| crystal | case | functional | remark | result |
|---|---|---|---|---|
| amorphous 2:1:1 indium-gallium-zinc oxide | In atom (neighbours O at 2.13, 2.20, 2.22, 2.33 and 2.34 Å; H at 1.75 Å; nearest metal Zn at 3.03 Å; 1.75 Å from the defect) at interstitial H (charge -1; as H on metal; nearest metals In at 1.8 Å, Ga at 2.6 Å, Zn at 2.7 Å, Zn at 2.7 Å and In at 2.7 Å) | r²SCAN | such values missed their lab check, which had only other elements; a learned potential made the glass; usually not the lowest form at this charge; includes a lasting rearrangement of the glass | ¹¹⁵In nuclear quadrupole coupling constant (C_Q) -398 MHz; EFG asymmetry parameter η 0.57 |
| amorphous 3:1:2 indium-gallium-zinc oxide | In atom (with a share of the trapped electrons; neighbours O at 2.15, 2.27, 2.29 and 2.35 Å; nearest metal Zn at 2.70 Å; 1.93 Å from the defect) at an O vacancy (charge 0; the missing O was bonded to 3 In and 1 Zn; nearest metals Zn at 1.6 Å, In at 1.9 Å, In at 2.5 Å, In at 2.9 Å and In at 3.1 Å) | r²SCAN | such values missed their lab check, which had only other elements; a learned potential made the glass; it may ionize in a larger cell | ¹¹⁵In nuclear quadrupole coupling constant (C_Q) -219 MHz; EFG asymmetry parameter η 0.43 |
| InGaZnO<sub>4</sub> in the amorphous phase | In atom (bonded to 5 O; 3.01 Å from the defect) at an O vacancy (charge 0; the missing O was bonded to 1 In and 2 Ga; nearest metals Ga at 1.9 Å, In at 2.2 Å, Ga at 3.0 Å, In at 3.0 Å and Zn at 3.5 Å) | r²SCAN | such values missed their lab check, which had only other elements; a learned potential made the glass; includes a lasting rearrangement of the glass | ¹¹⁵In nuclear quadrupole coupling constant (C_Q) -83 MHz; EFG asymmetry parameter η 0.55 |
| amorphous 5:1:3 indium-gallium-zinc oxide | In atom (bonded to 5 O; 3.36 Å from the defect) at interstitial H (charge +1; as a hydroxyl; nearest metals Zn at 2.2 Å, Ga at 2.5 Å, In at 2.7 Å, In at 2.7 Å and In at 2.7 Å) | HSE06 on r2SCAN geometries | such values missed their lab check, which had only other elements; a learned potential made the glass; the structure isn't a minimum in HSE06 | ¹¹⁵In nuclear quadrupole coupling constant (C_Q) -230 MHz |